Simulation summary

## Zr2Ni7 (C2/m)
r2SCAN results
average DOS within approximately ±0.2 eV of the Fermi level: 0.815 states/eV per atom

## LaPt3Sb (I4mm), (100)-oriented surface, 8.3 Å film
r2SCAN results
average DOS within approximately ±0.2 eV of the Fermi level: 0.585 states/eV per atom

## PdNi2 (P-3m1), (10-10)-oriented surface, 4.5 Å film
r2SCAN results
average DOS within approximately ±0.2 eV of the Fermi level: 0.781 states/eV per atom
spin polarization near E_F: -53.97 %
largest atomic spin magnetic moment: 1.058 Bohr magnetons

## HfPd6Zn5 (Cmmm), (010)-oriented surface, 18.1 Å film
rev-vdW-DF2 results
average DOS within approximately ±0.2 eV of the Fermi level: 0.464 states/eV per atom

## Y2RhSi2 (C2/m)
r2SCAN results
average DOS within approximately ±0.2 eV of the Fermi level: 0.599 states/eV per atom

## Pd2AuBi4 (R-3m), (10-11) surface, 7.8 Å film
PBEsol results
average DOS within approximately ±0.2 eV of the Fermi level: 0.369 states/eV per atom

## Ti2WCo3Ge3 (Amm2), (010)-oriented surface, 5.2 Å film
HSE06 results
average DOS within approximately ±0.2 eV of the Fermi level: 0.209 states/eV per atom
spin polarization near E_F: 89.01 %
largest atomic spin magnetic moment: 1.856 Bohr magnetons

## MgHfSn2 (R-3m)
HISS results
average DOS within approximately ±0.2 eV of the Fermi level: 0.308 states/eV per atom
mean Fermi velocity ⟨v_F⟩: 9.827 10⁵ m/s

## Sc4Ni5Zn (P4/mmm)
HSE06 results
average DOS within approximately ±0.2 eV of the Fermi level: 0.430 states/eV per atom

## TaMoFe4 (P-3m1), (10-10) surface, 4.0 Å film
PBEsol+SOC results
average DOS within approximately ±0.2 eV of the Fermi level: 1.345 states/eV per atom
largest atomic spin magnetic moment: 2.271 Bohr magnetons
highest atom-resolved orbital moment m_L in absolute value: 0.083 Bohr magnetons

## Pd7Al3 (C2/m)
r2SCAN results
average DOS within approximately ±0.2 eV of the Fermi level: 0.286 states/eV per atom

## Nb2O2F3 (C2/c), (001)-oriented surface, 5.4 Å film
SOGGA results
average DOS within approximately ±0.2 eV of the Fermi level: 0.375 states/eV per atom

## IrCo5 (Cm)
GAM results
average DOS within approximately ±0.2 eV of the Fermi level: 0.909 states/eV per atom
spin polarization near E_F: -51.87 %
largest atomic spin magnetic moment: 1.833 Bohr magnetons

## Ta4WMo (P4/mmm)
PBEsol results
average DOS within approximately ±0.2 eV of the Fermi level: 0.944 states/eV per atom
G_VRH: 60.23 GPa
E_Hill: 166.3 GPa
elastic stiffness c11: 354.2 GPa
elastic stiffness c12: 170.9 GPa
elastic stiffness c13: 176.8 GPa

## Ru3Pt2Ag (Cm), (010)-oriented surface, 5.4 Å film
HSE06 results
average DOS within approximately ±0.2 eV of the Fermi level: 0.595 states/eV per atom

## Mg2YIn3 (Cmmm), (100) surface, 4.5 Å film
r2SCAN results
remark: doubtful
average DOS within approximately ±0.2 eV of the Fermi level: 0.708 states/eV per atom

## ZrNiGe (Pnma), (001)-oriented surface, 7.3 Å film
r2SCAN+rVV10 results
average DOS within approximately ±0.2 eV of the Fermi level: 0.787 states/eV per atom

## Sc3Zr2N4 (R-3m), (10-11)-oriented surface, 8.3 Å film
HSE06 results
average DOS within approximately ±0.2 eV of the Fermi level: 0.442 states/eV per atom

## Ti2Ru (I4/mmm), (100)-oriented surface, 4.6 Å film
PBEsol results
average DOS within approximately ±0.2 eV of the Fermi level: 1.476 states/eV per atom

## LaCu2SnSb, (110)-cut slab, about 9 Å thick ({100} on the underlying tetragonal axes)
BLYP results
average DOS within approximately ±0.2 eV of the Fermi level: 0.421 states/eV per atom

## V8Cr (I4/mmm), (100)-oriented surface, 8.8 Å film
LDA results
average DOS within approximately ±0.2 eV of the Fermi level: 1.262 states/eV per atom

## Ca2PtAu (P2_1/m)
SCAN+rVV10 results
average DOS within approximately ±0.2 eV of the Fermi level: 0.326 states/eV per atom

## HfRuPtSi2 (I-4m2)
r2SCAN results
average DOS within approximately ±0.2 eV of the Fermi level: 0.338 states/eV per atom

## Ca2Ni2Ge (C2/c), (100)-oriented surface, 8.9 Å film
HSE06 results
remark: doubtful
average DOS within approximately ±0.2 eV of the Fermi level: 0.461 states/eV per atom

## SrNi2Ga2 (P4/nmm)
HSE06 results
average DOS within approximately ±0.2 eV of the Fermi level: 0.458 states/eV per atom

## platinum ditelluride (P6_3mc), freestanding sheet, 2 layers
LDA (VWN) results
average DOS within approximately ±0.2 eV of the Fermi level: 0.340 states/eV per atom

## Ti2NbC2N (I4mm)
HSE06 results
average DOS within approximately ±0.2 eV of the Fermi level: 0.278 states/eV per atom

## CuZn2Al (Pmmn)
vdW-DF3-opt1 results
average DOS within approximately ±0.2 eV of the Fermi level: 0.221 states/eV per atom

## ScZn2 (P6/mmm), (11-20)-oriented surface, 6.4 Å film
HSE06 results
average DOS within approximately ±0.2 eV of the Fermi level: 0.699 states/eV per atom

## Sc6Sb3AsSe2 (C2/m), (010)-oriented surface, 5.9 Å film
r2SCAN+D3(BJ) results
average DOS within approximately ±0.2 eV of the Fermi level: 0.563 states/eV per atom

## Ni6In2SnSb (P-6m2), (11-20) surface, 8.3 Å film
MS1 results
average DOS within approximately ±0.2 eV of the Fermi level: 0.649 states/eV per atom

## MoVS3Se (Cm), freestanding sheet, 1 layer
HSE06+D3(BJ) results
average DOS within approximately ±0.2 eV of the Fermi level: 0.321 states/eV per atom